- the reaction Mo((CH3)3CN)* → Mo(CH3C(CH2)(CH3)N)* + H* on Si-terminated tetragonal MoSi2(112): harmonic transition-state theory on rev-vdW-DF2 (remark: this method missed its lab check on barriers; the barrier may be too low, as DFT didn't follow the whole path) 200 °C forward rate constant, log10(k/s⁻¹) 2.8, 300 °C forward rate constant, log10(k/s⁻¹) 4.5, 400 °C forward rate constant, log10(k/s⁻¹) 5.7, log10 of the reverse rate constant in s⁻¹ at 300 °C, per site at unit coverages 3.5
- the gas-phase reaction YI3 + H2O → YI2(OH) + HI: PBE0-D3(BJ) (remark: not checked against measurements; the saddle lies below the separated products; the reactants first form a complex; the barrier from the reactants' complex may be much higher) HTS − ΣH(separated reactants) at 298 K, one step -17.5 kJ mol⁻¹, Eyring activation entropy of one step at 298 K and 1 bar, with separated reactants as reference -125 J/(mol K)
- MgO (Fm-3m), vacancy of Mg next to a vacancy of O, charge +1, spin 1/2, about C4v symmetry, nucleus: Mg with 6 O at 2.00 to 2.24 Å, 2.24 Å from the atom with the most spin: r2SCAN on HSE06 geometries (remark: the isotropic part lacks core polarization) isotropic hyperfine constant a(²⁵Mg) 4.62 MHz, b(²⁵Mg) = (A∥ − a)/2 -0.62 MHz
- the gas-phase dissociation ReO3Me⁺ (rearranged) → ReO2Me⁺ + O: ωB97M-V//ωB97X-D3(BJ) (remark: not checked against measurements) energy change on dissociation at 0 K 5.19 eV
- corundum (alumina), V_Al center, in its lowest form at each charge: DD-r2SCAN (remark: not checked against measurements) relaxation volume for q = -1, EF at the VBM 4.6 Å^3, relaxation volume of the defect with charge -1, electron chemical potential at the CBM -3.4 Å^3
- Li2PtH2 (Immm), r2SCAN structure, axes a < b < c: r2SCAN ⟨vF⟩ 11.0 ×10⁵ m/s
- hydroxylated (101) surface of α-cristobalite SiO2, 4.9 OH nm⁻², all single silanols, reaction O-MoOCl3* + H2O + H2O → O-MoOCl2(OH)* + HCl + H2O (co-reactant's ligand exchange; following O-H* + MoOCl4 → O-MoOCl3* + HCl; the grafted Mo is bonded to one O of the surface), 1.63 nm² cell: r2SCAN+rVV10 (remark: not checked against measurements) pre-reaction co-adsorption energy of both molecules, negative for binding -1.55 eV, reaction energy ΔE, separated reactants → separated products 0.27 eV, reaction energy ΔE, separated reactants → separated products, at the most favorable site found -0.12 eV
- gaseous Ge(dmamp)⁻, triplet, rearranged, anion of: (1-dimethylamino-2-methyl-2-propoxo)germanium: PBE0-D3(BJ)//ωB97X-D3(BJ) electronic energy of the singlet state with respect to the triplet state 0.54 eV
- gas-phase reaction ZnH(iPr) → ZnH + iPr: a collision-limit estimate on PBE0-D3(BJ) (remark: not checked against measurements) common logarithm of an upper bound on the high-pressure-limit rate constant in s⁻¹ at 200 °C -8.6, common logarithm of an upper bound on the high-pressure-limit rate constant in s⁻¹ at 300 °C -4.0, common logarithm of an upper bound on the high-pressure-limit rate constant in s⁻¹ at 400 °C -0.7
- gas-phase dissociative electron attachment e⁻ + SnCl3(OPh) → SnCl2(OPh)⁻ + Cl: r2SCAN-D4//ωB97X-D3(BJ) (remark: not checked against measurements) thermochemical threshold Eth(0 K) -0.53 eV
- clean Si(001)-(2×1) with one C substituted at the closest like top-layer site that is not bonded to the reaction site, reaction PH3(g) → PH2* + H* (dissociative adsorption) at the two atoms of one dimer (bare Si and bare Si), 2.36 nm² cell: r2SCAN+rVV10 R(P-Si) in the transition-state geometry, new bond 2.28 Å, R(H-Si) in the transition-state geometry, new bond 2.06 Å, transition-state interatomic distance of the P–H bond broken in the reaction 1.57 Å, lower bound on ν_imag at the transition state 903 cm^-1
- isolated neutral Zn–Sb atom pair, lowest electronic state found, head-on collision, by centre-of-mass energy: scalar-relativistic Hartree-Fock (remark: not checked against measurements) r_min at 1 eV 2.293 Å, r_min at 3 eV 2.034 Å, r_min at 10 eV 1.691 Å, r_min at 30 eV 1.401 Å, r_min at 100 eV 1.116 Å, r_min at 300 eV 0.884 Å
- pristine tungsten (110) substrate, surface W atom (bonded to 10 W, and to 2 C of the adsorbate; level with the adsorbate-free surface's top heavy atom; one of 2 alike) beside reacted hexafluorobutadiene (split into 3 × F (on W) and C4F3 (on W)), coverage 0.88 per nm²: r2SCAN ΔSCF on r2SCAN+rVV10 geometries (remark: its lab check passed, but had no case like this; other products may be lower) W 4f7/2 binding energy (referenced to the Fermi level, calibrated to one measured line) 31.15 eV, W 4f7/2 binding energy shift relative to the substrate peak -0.24 eV, W 4f7/2 CLS in the initial-state approximation, relative to the substrate peak -0.15 eV, screening component of the substrate-referenced tungsten 4f7/2 binding-energy shift -0.09 eV
- β-silicon nitride, nearest-neighbor V_N–V_Si pair, on the N site with 3 Si neighbours at a mean 1.73 Å, net spin 0 μB at charge -1 and 1 μB at charge -2, in a metastable form at charge -1: DD-r2SCAN (remark: a lower electronic state was found; one charge is never the lowest (negative U); such values missed their lab check) Franck–Condon relaxation energy in charge state -1 after a vertical transition from charge state -2 0.44 eV, Huang–Rhys factor for lattice relaxation after the charge-state change -2 → -1, evaluated in charge state -1 5.7, effective vibrational energy ħΩ of the charge -1 state along the -1/-2 configuration coordinate 57 meV, Franck–Condon relaxation energy in charge state -2 after a vertical transition from charge state -1 0.53 eV, Huang–Rhys factor for lattice relaxation after the charge-state change -1 → -2, evaluated in charge state -2 6.3, effective vibrational energy ħΩ of the charge -2 state along the -1/-2 configuration coordinate 69 meV
- polar Pca2₁ phase of ZrO2 with 6.25 cat.% Ge, stress-free, one quasi-random Zr30Ge2O64 cell: PBEsol (remark: not checked against measurements) a 5.279 Å, cell length b 5.033 Å, unit-cell parameter c 5.058 Å
- non-crystalline InGaZnO4 formed by cooling at 3 kelvin per picosecond, In atom (neighbours O at 2.09, 2.20, 2.25, 2.28 and 2.28 Å; nearest metal Ga at 3.07 Å; 2.06 Å from the defect) with the most spin in its sphere at an O vacancy (charge +1; the missing O was bonded to 3 In and 1 Zn; nearest metals In at 2.1 Å, Zn at 2.2 Å, In at 2.6 Å, In at 3.1 Å and In at 3.3 Å): HSE06 on r2SCAN geometries (remark: not checked against measurements; a learned potential made the glass; it may ionize in a larger cell; this method's Ga and In couplings were 30 to 70% too small in two measured radicals; the isotropic part lacks core polarization; this form is never the stable one in HSE06) Fermi contact term for ¹¹⁵In 2993 MHz, smallest-magnitude eigenvalue of the In-115 hyperfine matrix 2951 MHz, intermediate-magnitude principal value of the ¹¹⁵In hyperfine tensor 2951 MHz, ¹¹⁵In hyperfine interaction along the principal axis of strongest coupling 3077 MHz
- gaseous SiCpH2, name: (cyclopentadienyl)dihydridosilicon: ωB97M-V//ωB97X-D3(BJ) (remark: not checked against measurements) ionization energy without geometry relaxation 7.54 eV, IP_ad 5.99 eV, vertical electron affinity 0.94 eV, EA_ad (rearranged anion structure) 1.68 eV, anion vertical detachment energy (after anion rearrangement) 2.39 eV
- monoclinic RhI3 (rhodium(III) iodide) (No. 12): r2SCAN+rVV10//rev-vdW-DF2 (remark: not checked against measurements) enthalpy of formation at 298 K from solid Rh and I2 gas at 1 bar (harmonic approximation) -0.643 eV atom⁻¹
- reactant complex of the gas-phase reaction HfCp2Cl2 + SiH3OH → Hf(OSiH3)CpCl2 + CpH, singlet; second reactant: a molecular model of a lone silanol, in its smallest model; surface modeled: silica: PW6B95-D3(BJ)//ωB97X-D3(BJ) (remark: not checked against measurements) H(298 K) − ΣH(free reactants, 298 K) -28.3 kJ mol⁻¹
- Ag at the bcc Mo Σ3(110) twist grain boundary, one solute atom per 0.84 nm²: PBEsol (remark: only its sign in r2SCAN was checked against measurements) Rice-Wang embrittlement energy per solute atom, signed negative for embrittlers and positive for cohesion enhancers, solute at its lowest-energy site on either fracture surface -1.41 eV
- the aqueous equilibrium [Fe(C2H5NO2)(OH)(H2O)4]²⁺ ⇌ [Fe(C2H4NO2)(OH)(H2O)3]⁺ + H2O + H⁺, ligand, in any protonation state: glycinate: ωB97M-V/C-PCM//B3LYP-D4 with no outer waters and a literature proton hydration energy (remark: the same calculation in ωB97M-V/SMD missed its lab check) −log₁₀ Ka (T = 25 °C) -3.5
- a-Al2O3 on (-201)-oriented β-Ga2O3, Al atom (bonded to 4 O at 1.74 to 1.77 Å; 4.8 Å into the amorphous Al2O3 from the interface) in a stack: HSE06 (remark: one small model of the interface; the glass has partly ordered) Al IAO charge (ground state) 1.33 e
- stack of α-In2Se3-type Ga2Se3 (fourfold side down), α-In2Se3-type Ga2Se3 (fourfold side up) and α-In2Se3-type Ga2Se3 (fourfold side down) (bottom to top) in AbBcA BcAaB AbBcA stacking, sites lettered from the bottom, anions in capitals: r2SCAN+rVV10 (remark: not checked against measurements) interlayer distance between the facing atomic planes of layers 1 and 2 from the bottom 3.185 Å, interlayer distance between the facing atomic planes of layers 2 and 3 from the bottom 3.311 Å
- the reaction cymene* + O* → cyclo[C(C(CH3)2)CHCHC(CH3)CHCH]* + OH* on Ru(0001), cymene: p-cymene: RPBE//rev-vdW-DF2 ETS − EIS, with the reactants adsorbed separately as the initial state 1.22 eV